Relaxed structures from a DFT study of Si on P's site at the Al core of the 30° Shockley partial in AlP (F-43m)

They can include metastable forms and reference structures, such as a clean host or a free molecule. Learned potentials proposed many of the starting structures, and made any amorphous part.

The defect in the dipole's cell (Al288P287Si, net moment 1 μB), relaxed in r2SCAN:
576
Lattice="20.7067 -18.9869 0.9243 19.6401 18.9869 -0.847 0 0 15.4947" pbc="T T T"
P 12.066 9.077 -0.364
Al 27.741 9.872 -0.304
P 16.6 5.92 -0.199
P 23.321 5.914 -0.167
Al 18.841 6.705 -0.166
Al 25.549 6.702 -0.222
P 18.814 9.074 -0.183
P 25.518 9.071 -0.227
Al 14.32 9.86 -0.249
Al 21.051 9.861 -0.177
P 14.345 12.231 -0.229
Al 16.589 13.032 -0.154
Al 23.283 13.019 -0.174
P 21.16 2.753 -0.086
Al 23.388 3.545 -0.11
Al 16.668 3.554 -0.132
P 21.052 12.231 -0.145
P 16.652 15.404 -0.072
P 23.306 15.39 -0.102
Al 14.694 0.402 0.039
Al 21.281 0.385 0.032
Al 18.901 16.209 -0.048
P 12.532 -0.445 0.127
Al 25.953 -2.765 0.221
Al 12.555 -2.82 0.273
P 28.283 -6.723 0.37
Al 10.359 -6.078 0.448
P 30.539 -3.514 0.357
Al 30.526 -5.893 0.457
P 10.395 -3.753 0.453
P 8.1 -6.76 0.571
Al 5.88 -2.794 0.681
Al 32.824 -2.777 0.766
P 5.932 -0.411 0.814
Al 3.774 0.428 0.919
P 39.807 -0.403 1.02
Si 33.013 -0.404 1.115
Al 37.578 0.391 1.08
P 4.088 2.783 1.157
Al 6.362 3.551 1.223
P 6.419 5.922 1.324
Al 33.343 3.611 1.409
P 33.355 5.98 1.452
Al 8.68 6.683 1.5
P 9.253 -0.593 1.612
P 11.03 2.713 1.608
P 31.088 2.966 1.616
P 13.215 5.915 1.648
Al 28.882 6.765 1.601
P 28.868 9.124 1.618
Al 10.941 9.892 1.553
Al 13.27 3.545 1.722
P 26.671 5.932 1.711
Al 15.465 6.702 1.726
P 15.449 9.072 1.701
Al 24.401 9.857 1.718
P 24.395 12.226 1.746
P 17.797 2.758 1.827
P 24.507 2.757 1.833
Al 20.032 3.546 1.839
Al 26.723 3.561 1.764
P 19.965 5.914 1.778
Al 22.2 6.702 1.769
P 22.17 9.071 1.756
Al 17.692 9.865 1.752
P 17.707 12.237 1.783
Al 19.946 13.029 1.801
P 29 -0.4 1.94
Al 24.645 0.388 1.944
Al 31.076 0.656 1.938
P 19.999 15.402 1.881
Al 22.234 16.205 1.861
P 15.721 -0.4 2.029
P 22.422 -0.408 1.973
Al 11.359 0.384 1.982
Al 17.943 0.393 1.983
P 18.094 -16.214 2.12
Al 20.324 -15.418 2.085
P 20.328 -3.56 2.105
Al 15.852 -2.768 2.134
Al 22.564 -2.775 2.109
P 20.394 -13.043 2.164
Al 22.633 -12.255 2.173
Al 15.943 -12.232 2.221
P 15.943 -9.864 2.248
P 22.657 -9.881 2.201
Al 18.176 -9.083 2.203
Al 24.901 -9.096 2.244
P 18.152 -6.713 2.188
P 24.893 -6.721 2.218
Al 20.387 -5.929 2.171
P 13.634 -3.571 2.231
P 27.102 -3.554 2.197
Al 29.353 -2.741 2.231
Al 13.675 -5.943 2.269
Al 27.139 -5.929 2.284
Al 9.223 -2.898 2.304
P 29.407 -9.916 2.382
Al 11.469 -9.106 2.377
P 11.454 -6.744 2.409
P 31.668 -6.709 2.424
Al 6.98 -5.979 2.518
Al 33.936 -5.959 2.633
P 6.997 -3.613 2.568
Al 7.243 0.396 2.623
P 33.987 -3.602 2.703
Al 36.239 -2.779 2.796
P 2.749 -0.406 2.866
Al 0.535 0.402 2.918
P 36.475 -0.412 3.01
Al 34.25 0.392 3.046
P 7.544 2.717 3.144
P 34.414 2.782 3.323
Al 32.244 6.751 3.407
Al 9.825 3.46 3.481
P 9.819 5.854 3.464
P 29.989 6.052 3.542
P 12.067 9.074 3.512
Al 29.996 3.711 3.558
Al 12.064 6.689 3.564
P 25.524 9.085 3.646
Al 14.32 9.857 3.631
Al 27.749 9.887 3.567
P 14.406 2.752 3.698
P 27.83 2.779 3.706
Al 16.657 3.541 3.746
P 16.596 5.91 3.677
P 23.324 5.919 3.705
Al 18.838 6.701 3.709
Al 25.551 6.716 3.651
P 18.817 9.072 3.691
Al 21.055 9.863 3.697
P 14.344 12.228 3.656
P 21.066 12.237 3.727
Al 16.587 13.028 3.723
Al 23.299 13.03 3.699
P 21.161 2.756 3.785
Al 23.385 3.549 3.762
P 16.642 15.401 3.807
P 23.357 15.407 3.769
Al 18.889 16.203 3.829
P 19.086 -0.405 3.914
P 25.717 -0.41 3.923
Al 14.539 0.392 3.934
Al 21.302 0.388 3.898
Al 27.916 0.401 3.864
P 21.434 -16.21 4.016
Al 23.679 -15.414 4.026
Al 19.204 -2.773 4.034
P 12.278 -0.409 4.048
Al 16.99 -15.411 4.074
P 17.046 -13.034 4.145
P 23.752 -13.041 4.113
Al 19.278 -12.247 4.108
P 19.292 -9.874 4.138
Al 21.53 -9.089 4.135
P 21.512 -6.718 4.117
Al 17.033 -5.932 4.127
Al 23.754 -5.936 4.141
P 16.979 -3.563 4.065
P 23.698 -3.565 4.068
Al 25.939 -2.773 4.102
Al 26.002 -12.257 4.176
P 26.035 -9.879 4.193
Al 14.828 -9.089 4.196
P 14.806 -6.723 4.189
P 28.298 -6.702 4.244
P 30.572 -3.469 4.232
Al 12.491 -2.775 4.152
P 12.602 -9.88 4.283
Al 28.286 -9.09 4.294
Al 10.305 -5.917 4.33
Al 30.548 -5.872 4.327
P 10.257 -3.509 4.341
P 8.093 -6.733 4.444
Al 5.956 -2.791 4.549
Al 32.866 -2.754 4.619
P 6.228 -0.415 4.64
Al 3.961 0.395 4.764
P 39.757 -0.408 4.909
Al 31.088 0.652 4.928
P 33.155 -0.407 5.018
Al 37.541 0.396 4.966
P 4.121 2.765 5.022
Al 6.383 3.542 5.079
P 6.43 5.918 5.186
Al 33.355 3.635 5.27
P 33.356 5.993 5.333
Al 8.686 6.687 5.366
Al 10.944 9.899 5.424
P 10.985 2.683 5.508
P 31.125 2.924 5.452
P 13.204 5.896 5.526
Al 28.872 6.78 5.492
P 28.864 9.134 5.495
Al 13.247 3.52 5.606
Al 26.706 3.57 5.633
P 26.664 5.94 5.586
Al 15.458 6.69 5.601
Al 22.201 6.7 5.643
P 15.449 9.062 5.575
P 22.169 9.069 5.63
Al 17.693 9.859 5.625
Al 24.401 9.853 5.593
P 24.391 12.221 5.625
P 17.803 2.757 5.698
P 24.494 2.76 5.708
Al 20.037 3.545 5.713
P 19.968 5.913 5.651
P 17.712 12.231 5.654
Al 19.95 13.027 5.671
P 20.008 15.4 5.744
Al 22.242 16.209 5.719
P 15.739 -0.406 5.84
P 29.143 -0.367 5.779
Al 17.956 0.392 5.827
Al 24.604 0.39 5.84
P 22.394 -0.411 5.86
P 18.085 -16.214 5.998
Al 20.318 -15.414 5.961
P 20.389 -13.04 6.038
Al 22.628 -12.247 6.048
Al 20.385 -5.931 6.049
P 20.323 -3.562 5.986
Al 15.852 -2.774 5.99
Al 22.557 -2.777 5.988
Al 15.946 -12.23 6.096
P 15.943 -9.862 6.128
P 22.657 -9.874 6.075
Al 18.175 -9.083 6.08
Al 24.903 -9.089 6.12
P 18.15 -6.713 6.068
P 24.9 -6.714 6.091
Al 13.679 -5.948 6.125
P 13.635 -3.579 6.062
P 27.117 -3.54 6.068
Al 29.368 -2.722 6.109
Al 11.237 0.374 6.067
Al 11.468 -9.11 6.218
P 11.456 -6.75 6.214
Al 27.148 -5.919 6.158
P 29.411 -9.911 6.252
P 31.668 -6.698 6.298
Al 6.976 -5.989 6.405
Al 9.195 -2.892 6.405
Al 33.927 -5.931 6.5
P 6.975 -3.628 6.482
P 33.967 -3.553 6.588
Al 36.238 -2.774 6.675
P 2.779 -0.399 6.669
Al 0.56 0.403 6.746
Al 7.12 0.419 6.712
P 36.404 -0.4 6.891
Al 34.178 0.423 7.007
P 7.506 2.754 7.04
P 9.207 -0.583 7.084
P 34.391 2.792 7.197
P 9.812 5.87 7.339
Al 32.232 6.764 7.286
Al 9.802 3.481 7.368
Al 30 3.641 7.41
P 29.997 6.002 7.399
Al 12.062 6.695 7.437
P 12.067 9.081 7.383
Al 27.739 9.874 7.448
P 16.603 5.917 7.55
Al 25.547 6.705 7.533
P 25.517 9.073 7.523
Al 14.32 9.866 7.496
P 14.345 12.242 7.515
P 14.431 2.755 7.568
P 27.818 2.785 7.564
Al 23.386 3.546 7.645
Al 16.67 3.552 7.617
P 23.319 5.915 7.583
Al 18.843 6.703 7.582
P 18.817 9.072 7.566
Al 21.053 9.859 7.571
P 21.055 12.23 7.603
Al 16.595 13.03 7.591
Al 23.285 13.018 7.574
P 23.308 15.389 7.646
Al 27.969 0.423 7.681
P 21.159 2.753 7.664
P 16.659 15.403 7.672
Al 18.908 16.207 7.697
P 19.051 -0.402 7.797
P 25.758 -0.4 7.765
Al 14.695 0.401 7.787
Al 21.277 0.385 7.785
P 21.443 -16.21 7.881
Al 23.689 -15.415 7.886
P 16.96 -3.557 7.942
P 23.706 -3.561 7.939
Al 19.19 -2.77 7.909
P 12.533 -0.445 7.875
Al 16.983 -15.417 7.95
P 17.042 -13.04 8.02
P 23.756 -13.043 7.977
Al 19.275 -12.25 7.984
Al 26.007 -12.266 8.043
P 19.293 -9.877 8.012
Al 21.531 -9.09 8.01
P 21.517 -6.718 7.99
Al 17.022 -5.928 8.003
Al 23.758 -5.932 8.014
Al 12.556 -2.82 8.02
Al 25.947 -2.764 7.973
P 26.036 -9.887 8.065
Al 14.816 -9.084 8.072
P 14.79 -6.714 8.066
P 28.296 -6.707 8.118
P 30.561 -3.476 8.112
P 12.581 -9.856 8.158
Al 28.286 -9.094 8.167
Al 10.358 -6.078 8.196
Al 30.543 -5.873 8.205
P 10.396 -3.752 8.2
P 8.099 -6.758 8.32
Al 5.881 -2.794 8.429
Al 32.836 -2.721 8.525
P 5.936 -0.411 8.561
Al 3.779 0.429 8.665
P 39.804 -0.404 8.759
Al 37.579 0.395 8.813
P 32.99 -0.361 8.896
P 4.091 2.784 8.905
Al 6.365 3.553 8.97
P 6.421 5.925 9.072
Al 33.316 3.621 9.16
P 33.351 5.984 9.201
Al 8.682 6.686 9.246
P 31.088 2.921 9.326
Al 10.943 9.897 9.299
P 9.255 -0.593 9.36
P 11.03 2.713 9.355
P 13.216 5.915 9.395
Al 28.884 6.759 9.355
P 15.45 9.073 9.443
P 28.869 9.119 9.366
Al 13.27 3.545 9.469
Al 26.733 3.554 9.526
P 19.966 5.914 9.528
P 26.673 5.927 9.461
Al 15.465 6.702 9.471
Al 22.2 6.702 9.52
P 22.17 9.071 9.506
Al 17.693 9.865 9.499
Al 24.401 9.858 9.469
P 17.708 12.237 9.53
P 24.396 12.227 9.496
Al 19.947 13.029 9.548
P 29.007 -0.422 9.62
P 17.798 2.757 9.576
P 24.513 2.756 9.584
Al 20.033 3.546 9.59
P 20 15.401 9.628
Al 22.236 16.205 9.608
P 22.424 -0.408 9.724
Al 11.36 0.385 9.729
Al 17.944 0.393 9.734
Al 24.647 0.387 9.702
Al 20.325 -15.417 9.83
P 15.722 -0.4 9.778
P 18.092 -16.216 9.865
P 20.391 -13.044 9.91
Al 22.632 -12.256 9.92
P 22.655 -9.882 9.948
P 18.151 -6.715 9.935
Al 20.386 -5.93 9.919
P 20.327 -3.561 9.852
P 27.096 -3.561 9.943
Al 15.852 -2.769 9.882
Al 22.562 -2.775 9.858
Al 31.066 0.645 9.929
Al 15.939 -12.235 9.969
P 15.942 -9.866 9.995
Al 18.174 -9.085 9.951
Al 24.9 -9.097 9.991
P 24.892 -6.724 9.964
Al 13.675 -5.943 10.017
Al 27.138 -5.931 10.033
P 13.634 -3.571 9.979
Al 29.339 -2.74 9.984
P 29.41 -9.912 10.129
Al 11.467 -9.105 10.125
Al 9.224 -2.898 10.052
P 11.453 -6.743 10.157
P 31.669 -6.699 10.172
Al 6.98 -5.978 10.267
P 6.997 -3.613 10.317
Al 33.931 -5.938 10.367
P 33.984 -3.566 10.443
Al 7.244 0.396 10.371
Al 36.253 -2.78 10.542
P 2.751 -0.406 10.608
P 36.473 -0.412 10.731
Al 0.538 0.404 10.658
Al 34.251 0.365 10.808
P 7.544 2.717 10.892
P 34.395 2.76 11.055
Al 9.825 3.461 11.227
P 9.819 5.854 11.21
Al 32.238 6.754 11.157
Al 30.039 3.674 11.307
P 29.995 6.027 11.283
Al 12.064 6.689 11.31
P 12.066 9.074 11.257
Al 27.751 9.884 11.316
P 14.406 2.752 11.445
P 27.86 2.756 11.45
P 16.595 5.911 11.424
Al 25.555 6.712 11.401
P 18.816 9.073 11.439
P 25.525 9.082 11.395
Al 14.319 9.86 11.368
Al 21.054 9.864 11.445
P 14.341 12.231 11.385
Al 23.298 13.031 11.447
P 21.166 2.755 11.535
Al 16.656 3.542 11.494
Al 23.392 3.547 11.513
P 23.327 5.917 11.454
Al 18.837 6.702 11.457
P 21.064 12.238 11.475
Al 16.586 13.03 11.468
P 23.355 15.409 11.517
Al 27.977 0.368 11.6
P 16.64 15.402 11.557
Al 18.887 16.204 11.575
P 19.09 -0.405 11.664
P 25.749 -0.408 11.665
Al 14.538 0.393 11.681
Al 21.308 0.388 11.65
P 21.435 -16.209 11.76
Al 16.977 -15.422 11.817
Al 23.68 -15.413 11.772
P 16.98 -3.563 11.813
P 23.699 -3.566 11.815
Al 19.205 -2.772 11.782
P 12.278 -0.409 11.795
P 17.04 -13.043 11.891
P 23.753 -13.041 11.859
Al 19.273 -12.252 11.855
Al 26.002 -12.257 11.923
P 19.29 -9.877 11.885
P 26.035 -9.88 11.94
Al 14.828 -9.089 11.944
Al 21.528 -9.091 11.882
P 14.807 -6.723 11.936
P 21.512 -6.719 11.863
Al 17.034 -5.932 11.875
Al 23.754 -5.936 11.888
Al 12.491 -2.775 11.899
Al 25.939 -2.77 11.85
P 12.601 -9.878 12.029
Al 28.287 -9.09 12.043
P 28.299 -6.702 11.991
P 30.577 -3.463 11.979
Al 10.305 -5.917 12.078
Al 30.547 -5.864 12.079
P 10.257 -3.51 12.089
P 8.094 -6.736 12.192
Al 5.955 -2.79 12.297
Al 32.878 -2.752 12.392
P 6.226 -0.414 12.388
Al 3.957 0.395 12.511
Al 31.145 0.637 12.534
P 39.761 -0.408 12.642
Al 37.549 0.397 12.707
P 33.221 -0.429 12.766
P 4.119 2.764 12.769
Al 6.381 3.54 12.827
P 6.428 5.915 12.933
Al 33.349 3.634 13.021
P 33.36 5.995 13.073
Al 8.684 6.683 13.113
P 31.142 2.898 13.221
Al 28.881 6.768 13.232
P 28.867 9.125 13.24
Al 10.941 9.894 13.17
P 10.984 2.683 13.255
P 13.203 5.897 13.273
P 26.672 5.928 13.33
Al 15.456 6.694 13.346
P 15.445 9.066 13.317
Al 24.4 9.853 13.34
P 17.803 2.758 13.445
Al 13.245 3.521 13.353
Al 26.729 3.555 13.371
P 19.967 5.914 13.399
Al 22.201 6.7 13.389
P 22.169 9.07 13.378
Al 17.689 9.861 13.372
P 17.707 12.234 13.401
P 24.39 12.221 13.373
Al 19.946 13.029 13.418
P 29.2 -0.361 13.537
P 24.509 2.756 13.454
Al 20.037 3.546 13.459
P 20.003 15.403 13.493
Al 22.238 16.21 13.467
P 15.739 -0.406 13.588
P 22.412 -0.409 13.608
Al 17.956 0.393 13.574
Al 24.631 0.386 13.583
P 18.085 -16.212 13.738
Al 20.317 -15.414 13.704
P 20.327 -3.56 13.733
Al 15.853 -2.774 13.737
Al 22.561 -2.776 13.735
P 20.39 -13.04 13.784
Al 15.947 -12.229 13.843
Al 22.628 -12.247 13.794
P 22.656 -9.874 13.821
Al 18.177 -9.082 13.828
P 18.152 -6.712 13.815
P 24.899 -6.715 13.837
Al 20.387 -5.93 13.796
P 13.636 -3.579 13.81
P 27.118 -3.542 13.811
Al 11.235 0.374 13.814
P 15.945 -9.861 13.874
Al 24.902 -9.09 13.866
Al 13.679 -5.949 13.873
Al 27.147 -5.919 13.905
Al 29.37 -2.713 13.857
P 29.408 -9.917 13.999
Al 11.469 -9.111 13.966
P 11.456 -6.751 13.961
P 31.664 -6.708 14.044
Al 6.975 -5.99 14.152
Al 33.929 -5.955 14.242
P 6.974 -3.629 14.229
Al 9.195 -2.892 14.153
P 33.975 -3.599 14.33
Al 36.227 -2.769 14.427
P 2.772 -0.398 14.416
Al 0.551 0.403 14.494
Al 7.117 0.418 14.46
P 36.452 -0.4 14.631
Al 34.234 0.438 14.735
P 9.205 -0.583 14.831
P 7.504 2.753 14.788
P 34.419 2.816 14.928
Al 32.239 6.761 15.03
Al 9.8 3.48 15.116
P 9.811 5.867 15.087
P 30.002 6.003 15.148
Al 30.016 3.641 15.153
Al 12.061 6.693 15.185
P 14.43 2.756 15.315
P 27.832 2.783 15.316
Al 28.004 0.42 15.423
P 19.053 -0.401 15.542
P 25.784 -0.399 15.517
P 21.438 -16.211 15.627
Al 23.685 -15.417 15.633
Al 16.996 -15.401 15.695
P 23.753 -13.046 15.724
Al 19.282 -12.243 15.731
P 21.519 -6.715 15.737
Al 17.023 -5.927 15.75
P 16.962 -3.556 15.689
P 23.71 -3.559 15.687
Al 19.191 -2.769 15.656
P 17.052 -13.027 15.767
Al 26.004 -12.271 15.791
P 19.297 -9.87 15.759
P 26.03 -9.893 15.812
Al 14.818 -9.083 15.819
Al 21.534 -9.086 15.757
P 14.791 -6.713 15.813
Al 23.76 -5.93 15.761
P 12.583 -9.857 15.905
Al 28.279 -9.105 15.915
